Calculated properties

DFT-PBEsol predicts that SrLiBi (P-6m2) (remark: without LO-TO splitting) has a highest-frequency Γ mode without LO–TO splitting of 367 cm⁻¹.
DFT-r2SCAN gives W2HfC2 (Immm) a near-Fermi-level density of states (DOS, window half-width ≈ 0.2 eV) of 0.501 states/eV per atom.
GW (G0W0 from r²SCAN) predicts that InVO4 (Cmcm) (+2.25% shear strain between [010] and [001]) has a computed energy band gap of 5.4 eV.
DFT-r2SCAN gives Ge2Sn4SiC (Amm2) (+0.8% uniaxial strain along [100]) a near-Fermi-level density of states (DOS, window half-width ≈ 0.2 eV) of 0.162 states/eV per atom, an elastic strain energy of 0.388 meV atom⁻¹ and an applied uniaxial stress (σ > 0 for tension) of 0.709 GPa.
DFT-PBEsol gives MoZr3 (Imma) a cell volume per atom of 20 Å³ per atom.
DFT-r2SCAN predicts that GaIn2Te3 (P-3m1) (-2% equibiaxial strain in (0001)) has an out-of-plane strain ε⊥ for the (0001) orientation of 1.845 %.
r²SCAN+SOC gives CuSiAsTe (R3m) a near-Fermi-level density of states (DOS, window half-width ≈ 0.2 eV) of 0.246 states/eV per atom and a Fermi-surface average of vF of 3.787 10⁵ m/s.
DFT (LDA) predicts that Al5P3Bi2 (R3m) has a formation energy per atom of -0.3 eV per atom.
BEEF-vdW gives Ni2Rb3CsO4 (Amm2) a maximum local spin moment of 1.198 μB.
DFT-PBEsol predicts that Na2GeMoN4 (I-4) has a Debye temperature ΘD from the average sound velocity of 434.6 K.
DFT-PBEsol predicts that BaPdZn2Ga (Imm2) (at 2 GPa) (remark: without LO-TO splitting) has a highest-frequency Γ mode without LO–TO splitting of 201 cm⁻¹.
DFT-HSE06 predicts that BiIn (P4/nmm) (+1.6% equibiaxial strain in (001)) has a Fermi-surface average of vF of 7.237 10⁵ m/s and an average in-plane stress (tensile positive) of 0.995 GPa.
DFT-PBEsol gives NbLaSr2O6 (C2/m) (remark: without LO-TO splitting) a highest-frequency Γ mode without LO–TO splitting of 748 cm⁻¹.
DFT-PBEsol predicts that Ni5Ge (Cmmm) has a lowest ω_opt(Γ) (< 0 if imaginary) of 165.2 cm⁻¹.
DFT-HSE06 predicts that ilmenite NiTiO3 (R-3) (remark: not the ground state) has a computed energy band gap of 4.1 eV.
DFT-r2SCAN predicts that ReB2 (R-3m) (remark: without LO-TO splitting) has a highest-frequency Γ mode without LO–TO splitting of 882 cm⁻¹.
DFT-r2SCAN gives BiCu2LiS4 (I-42m) ((001)-plane biaxial strain: +1.5%, cell clamped out of plane) a computed energy band gap of 0.0 eV.
DFT-HSE06 gives WSc2Ba3O9 (P-3m1) a computed smallest direct gap of 3.957 eV.
DFT-r2SCAN predicts that Al4N3P (Cm) has a formation energy per atom of -1.1 eV per atom.
DFT-r2SCAN predicts that CaMgAgY (F-43m) has a cell volume per atom of 26 Å³ per atom.
DFT-PBEsol predicts that Al3CuAgNiZr3 (P-6) has a formation energy per atom of -0.5 eV per atom.
DFT-r2SCAN gives ilmenite-type MgGeO3 (R-3) a formation energy per atom of -2.3 eV per atom. In the lab, MgGeO3 (phase not stated) shows a formation enthalpy of -1208.3 kJ/mol, or -2.5046 eV/atom (298 K).
MACE-MPA-0+D3(BJ) (machine-learned potential) predicts that InBPSb (R3m) (-1.5% uniaxial strain along [0001]) has a cell volume per atom of 21 Å³ per atom.
DFT-HSE06 gives NaSrSb (F-43m) a computed smallest direct gap of 2.229 eV.